Simulation summary

O<sub>14</sub>Tl<sub>3</sub>V<sub>5</sub> in P31m | PBE+U | magnetic moment: 0.00 μB/atom
Li<sub>3</sub>SSbTe<sub>3</sub> in R3m | GGA-PBE | bulk modulus: 6 GPa
C<sub>5</sub>Nb<sub>4</sub>Ta in R-3m | GGA-PBE | density: 9.038 g/cm³ | mean distance to the nearest neighbour: 2.237 Å | lattice constant a: 3.169 Å | lattice constant c: 38.83 Å | mean distance from the C site to its 6 nearest neighbours: 2.241 Å
C<sub>6</sub>Si<sub>5</sub>Sn in R3, under uniaxial strain of -2.25% in the [1-100] direction | GW (G0W0 from PBEsol) | calculated smallest direct gap: 3.222 eV
TiF2Cl2 in Cmmm, -0.5% biaxial strain in the (010) plane | PBE0 | calculated smallest direct gap: 3.363 eV
Mo3WS8 in Imm2, +2% biaxial strain in the (010) plane | HSE03 | calculated band gap: 0.85 eV
C<sub>5</sub>GeSi<sub>4</sub> in P3m1, -0.5% equibiaxial strain in (0001) | GGA-PBE | calculated smallest direct gap: 2.757 eV
N<sub>3</sub>Ta<sub>2</sub>V in P-6m2 | GGA-PBE | lowest optical phonon at the zone centre (negative if imaginary): 127.1 cm⁻¹
IrMgO<sub>6</sub>Sr<sub>2</sub> in Fm-3m | GGA-PBE | lattice constant a: 7.955 Å | density: 6.434 g/cm³ | mean distance to the nearest neighbour: 2.126 Å | shortest distance from Sr to its first shell of neighbours: 2.813 Å | longest distance from Sr to its first shell of neighbours: 2.813 Å
CrCsF<sub>5</sub>K in Cmcm | PBE+U | formation energy: -3.04 eV/atom
Ge<sub>6</sub>PbSi<sub>5</sub> in P3m1, under uniaxial strain of +1.5% in the [0001] direction | PET-OMAD-S (machine-learned potential) | volume: 22.9 Å³/atom
WGe2 in I4/mmm | GGA-PBEsol | formation energy: -0.04 eV/atom